Calculated properties

DFT-r2SCAN predicts that the gallium tin oxide GaSnO2 (space group R-3m, no. 166) has a logarithmic average phonon frequency ω_log in r2SCAN of 15.9 meV, a London magnetic penetration depth of the defect-free crystal from r2SCAN of 34 nm, an intrinsic coherence length ξ0 from r²SCAN of 12844 nm and a λep⟨(ħω)²⟩ with the r²SCAN functional of 225 meV².